DFT results

(100)-oriented ordered PdGe0.5Si0.5 surface (Pmn2_1), 5.2 Å film | PBEsol | work function φ: 4.59 eV
C2 Ca1 Mg1 N4 (C2/m) | PBEsol | harmonic average of the effective mass of holes over crystal directions: 1.064 mₑ | Voigt–Reuss–Hill shear modulus: 22.07 GPa | VRH Young's modulus: 61.04 GPa
ordered BiSbSe1.5Te1.5, two-dimensional crystal | RPBE+D3 | calculated bandgap energy: 0.75 eV
ordered Sn0.5Ge0.5Se2 (C2/m) | PET-OMAD-S+D3(BJ) (machine-learned potential) | lowest optical phonon frequency at Γ (imaginary shown as negative): 62.04 1/cm
Si2GeSn (R3m), (11-20) surface, 8.2 Å film, hydrogen-capped | PBE (remark: doubtful: the reference from which the result counts may be unsound) | surface energy referenced to the bulk and molecular H2: 0.121 J/m²
LiBSiO4 (I-4), Zn substituting for B, 1 in 5 | PBEsol | net spin magnetic moment per cell: 1 Bohr magnetons | largest on-site spin moment: 0.126 Bohr magnetons
(0001)-oriented O3 Sc2 surface (P-3m1), 5.5 Å film | PBEsol | average nearest-neighbor distance ⟨dNN⟩: 2.110 Å | film thickness (nucleus to nucleus): 4.056 Å | shortest interatomic distance: 2.043 Å
ordered GaTe0.25Se0.75 (Cm), two-dimensional crystal, 1 layer | r2SCAN (remark: doubtful) | E_vac − E_VBM: 5.89 eV
Al10 In1 Mg1 (C2/m) | r2SCAN (remark: doubtful: it includes the strain energy of another functional's geometry) | ΔE_mix vs. P2/m InAl5 and P2/m MgAl5: -12.24 meV atom⁻¹
ordered Sn0.5Si0.5STe (Pm), two-dimensional crystal, 3 layers | LDA | calculated bandgap energy: 0.00 eV
Gd1 N3 Y2 (P-3m1) | PBEsol | V/N: 14.5 Å^3/atom
Ge1 Pd1 Pt1 Si1 (Pmc2_1) | MACE-MPA-0 (machine-learned potential) | Voigt–Reuss–Hill shear modulus: 51.49 GPa | VRH Young's modulus: 138.2 GPa
(100)-oriented Au2 Ca2 Pb1 surface (P4/mbm), 11.9 Å film | PBEsol | work function φ: 2.98 eV
(11-20)-oriented ordered InP0.5Sb0.5 surface (P3m1), 6.6 Å film | PBE | E_vac − E_VBM: 5.00 eV
MnNiAs (F-43m) | r2SCAN | electronic density of states near the Fermi level (within about 0.2 eV): 0.299 states/eV per atom | mean carrier speed at the Fermi energy: 6.560 10⁵ m/s | spin polarization around the Fermi energy: 74.67 % | largest on-site spin moment: 3.893 Bohr magnetons
ordered NaCl0.75Br0.25 (Immm), Mg on the Na site (site 1 of 3), under -0.75% of biaxial strain in the (100) plane, 12.5% Mg | PBEsol | calculated width of the largest electronic gap close to EF: 3.989 eV | calculated gap between the highest occupied and lowest unoccupied levels: 0.000 eV
C1 K4 Se1 Zn1 (R3m) | PBE | V/N: 32.1 Å^3/atom
ordered Hf0.5Zr0.5SiO4 (I-4m2), B on the Si site (site 2 of 2), 16.7% B | PBE | net spin magnetic moment per cell: 0.999 Bohr magnetons | largest on-site spin moment: 0.178 Bohr magnetons
(110)-oriented In1 N3 Sc1 Y1 surface (I4mm), 7.0 Å film | r2SCAN | electron affinity: 2.59 eV
In, (001) surface slab, about 11 Å thick | PBEsol | lattice constant a: 3.360 Å | average nearest-neighbor distance ⟨dNN⟩: 3.293 Å | thickness t measured between outermost atomic centres: 9.176 Å
Mg1 Te3 Zn2, (100) surface slab, about 11 Å thick ({110} on the underlying cubic axes), with S for the outermost Te | r2SCAN+D3(BJ) | calculated smallest valence-to-conduction band gap at the same k-point: 1.892 eV
(110)-oriented Ag1 In1 Ti2 surface (P4mm), 7.0 Å film | LDA | work function φ: 4.42 eV
C54 TiSi2, neutral Si vacancy, 36-atom cell | PBEsol | mean outward displacement of first-shell atoms from the defect site: -0.025 Å | maximum host-atom displacement: 0.108 Å
phenacite-type Ge3N4 | r2SCAN | calculated bandgap energy: 2.68 eV